crystal & system & functional & shortest C–Ir bond length between adsorbate and surface [Å] & shortest O–Ir bond length between adsorbate and surface [Å] & r(C–H) within the adsorbate [Å] & C–C bond distance in the adsorbate [Å] & r(C–O) within the adsorbate [Å] & r(O–H) within the adsorbate [Å] \\
\hline
CH3CHOH adsorbed on Ir(111) precovered with 2.9 PF3 per nm² & 1.03 nm² cell & rev-vdW-DF2 & 2.10 & 2.27 & 1.10 & 1.51 & 1.49 & 0.98 \\